Calculated properties

1. tungsten disulfide (WS₂) (P6₃/mmc, #194), 2H, relaxed (pure) shear in the (0001)[11̄00] system: r2SCAN+rVV10 (remark: this method missed its lab check) τ_ideal (true shear stress, first peak) 0.60 GPa, ratio of ideal shear strength to shear modulus 0.036